First-principles data

compound & case & method & remark & vertical transition level relative to the valence band maximum of In$_{0.5}$Ga$_{0.5}$As, q = -1 → 0 [eV] & E(q = 0, geometry of q = -1) − E(q = 0, relaxed geometry) [eV] & mass-weighted displacement ΔQ between charge states 0 and -1 [amu^½ Å] \\
\hline
As substituting for Ga near the interface between Al$_2$O$_3$ and As-terminated In$_{0.5}$Ga$_{0.5}$As(001) & 5.4 Å into the In0.5Ga0.5As from interface 2, the lower As-terminated (001) face of In0.5Ga0.5As against Al2O3, at a site bonded to 4 As & hybrid DFT (HSE06) & one site in one model; one charge is only metastable; this method missed its lab check; includes rebonding & 0.28 & 0.83 & 16.3 \\